First-principles data

crystal  space group  functional  result
tetragonal intermetallic Fe3Pt4Cu  P4/mmm, tetragonal  r2SCAN  NN Fe–Pt separation 2.65 Å; NN Pt–Cu separation 2.66 Å
Nb5ZnSb2  I4/mcm  r2SCAN  shortest Nb–Nb distance 2.60 Å; shortest Zn–Zn distance 2.60 Å; NN Nb–Zn separation 2.76 Å; NN Nb–Sb separation 2.80 Å
trigonal Ba3ZnRu2O9 (barium zinc ruthenium oxide)  P-3m1, trigonal  r2SCAN  NN Ru–O separation 1.91 Å; NN Zn–O separation 2.11 Å; NN Ba–O separation 2.84 Å
orthorhombic Cr2GeSe4  Pnma, orthorhombic  r2SCAN  NN Cr–Se separation 2.47 Å; NN Ge–Se separation 2.48 Å
orthorhombic Sr6BiSe4 (strontium bismuth selenide)  Cmcm, orthorhombic  r²SCAN+rVV10  NN Sr–Se separation 3.05 Å; NN Sr–Bi separation 3.35 Å
KMn5(SeO3)6  C2/c  r²SCAN+U  NN Se–O separation 1.68 Å; NN Mn–O separation 1.96 Å; NN K–O separation 2.85 Å
ScTa5C4  C2/m  r2SCAN  NN Ta–C separation 2.15 Å; NN Sc–C separation 2.24 Å
orthorhombic TlIn2NpO8 (thallium indium neptunium oxide)  Cmmm, orthorhombic  r2SCAN  NN Np–O separation 2.00 Å; NN Tl–O separation 2.08 Å; NN In–O separation 2.14 Å
rhombohedral intermetallic Sc2NiOs3  R-3m, rhombohedral  r2SCAN  NN Ni–Os separation 2.56 Å; shortest Os–Os distance 2.56 Å; NN Sc–Os separation 2.99 Å
Hf6Zr3N  Cmc21  r2SCAN  NN Hf–N separation 2.22 Å; NN Zr–N separation 2.26 Å; NN Hf–Zr separation 3.13 Å
monoclinic erbium trichloride  C2/m, monoclinic  r²SCAN+rVV10  NN Er–Cl separation 2.61 Å
hexagonal Sr2Ca2Zn3Si5 (strontium calcium zinc silicide)  P-6m2, hexagonal  r2SCAN  shortest Si–Si distance 2.42 Å; NN Zn–Si separation 2.42 Å; NN Ca–Si separation 3.18 Å; NN Sr–Zn separation 3.32 Å
monoclinic intermetallic CuZn2  C2/m, monoclinic  r2SCAN  shortest Zn–Zn distance 2.56 Å; NN Cu–Zn separation 2.57 Å
orthorhombic Nd3S2Br5  Pnma, orthorhombic  r²SCAN+rVV10  NN Nd–S separation 2.79 Å; NN Nd–Br separation 2.97 Å
monoclinic Sm3Ti3O8Se2  P21/m, monoclinic  r²SCAN+U  NN Ti–O separation 1.79 Å; NN Sm–O separation 2.29 Å; NN Sm–Se separation 2.99 Å
CsCuMnBr6  P1  r²SCAN+U+rVV10  NN Cu–Br separation 2.41 Å; NN Mn–Br separation 2.43 Å; NN Cs–Br separation 3.56 Å
hexagonal Zr2Fe3Si (zirconium iron silicide)  P63/mmc, hexagonal  r2SCAN  shortest Fe–Fe distance 2.45 Å; NN Fe–Si separation 2.51 Å; NN Zr–Fe separation 2.92 Å
tetragonal Cs2OsO2Cl4  I4/mmm, tetragonal  r²SCAN+rVV10  NN Os–O separation 1.74 Å; NN Os–Cl separation 2.40 Å; NN Cs–Cl separation 3.52 Å
C11H12N2OS  P-1  r²SCAN+rVV10  NN H–N separation 1.03 Å; NN C–H separation 1.08 Å; NN C–O separation 1.22 Å; NN C–N separation 1.31 Å; shortest C–C distance 1.39 Å; NN C–S separation 1.73 Å
tetragonal intermetallic Y4ScAu5  P4/mmm, tetragonal  r2SCAN  NN Sc–Au separation 2.95 Å; NN Y–Au separation 3.09 Å
monoclinic Ca3MgN2 (calcium magnesium nitride)  C2/m, monoclinic  r²SCAN+rVV10  NN Mg–N separation 2.14 Å; NN Ca–N separation 2.35 Å
monoclinic Ba4AmIr3O12 (barium americium iridium oxide)  C2/m, monoclinic  r2SCAN  NN Ir–O separation 1.96 Å; NN Am–O separation 2.18 Å; NN Ba–O separation 2.73 Å
triclinic Ag2Fe(BO3)2  P-1, triclinic  r²SCAN+U  NN B–O separation 1.36 Å; NN Fe–O separation 1.98 Å; NN Ag–O separation 2.19 Å
Tl3PmHo2Se6  C2/m  r²SCAN+rVV10  NN Ho–Se separation 2.85 Å; NN Pm–Se separation 2.92 Å; NN Tl–Se separation 3.25 Å